Simulation summary

interfacial Cu in the Rh(111)/two-layer graphene coincidence supercell (1 solute atom/0.81 nm², supercell matching 13:16 surface cells, rotation θ = 13.9°, ε(graphene) = -1.6%, -1.6%) was studied in r2SCAN+rVV10 (remark: not checked against measurements; an idealized interface, with no sites tried inside the graphene; the host has moments that may be an artifact), where its free-surface segregation energy from a substitutional site in bulk Rh (negative if bound) (solute on the Rh fracture surface) equals -0.38 eV.